First-principles data

We ran GGA-PBE on PbSiGe2 [R3m] ((11-20) plane strained biaxially by -2%) and found that its strain energy Es is 6.991 meV atom⁻¹ and its mean in-plane stress (negative in compression) is -2.037 GPa.